Calculated properties

- Cd3SSeTe (P3m1): r2SCAN softest optical mode frequency at q = 0 (negative if unstable) 27.21 cm-1, direction-averaged lattice contribution to the thermal conductivity at 300 K 4.510 W/(m·K), lattice thermal conductivity perpendicular to the c axis at 300 K 4.567 W/(m·K), κL along the c axis at 300 K 4.395 W/(m·K), isotopically pure lattice thermal conductivity κ_pure at 300 K, averaged over x, y and z 4.574 W/(m·K)
- NiGa (Cmcm), in the unit cell of NbGa: HISS softest optical mode frequency at q = 0 (negative if unstable) 47.16 cm-1
- Zr3C2 (R3m): PBEsol softest optical mode frequency at q = 0 (negative if unstable) 123.3 cm-1, ρab (phonon-limited, 300 K) 29.77 micro-ohm cm, 300 K lattice-scattering resistivity along c 113.8 micro-ohm cm, total EPC strength λ 0.312, electron MFP at 300 K 8.624 nm
- BeCd4S4Se (R3m): r2SCAN softest optical mode frequency at q = 0 (negative if unstable) 24.82 cm-1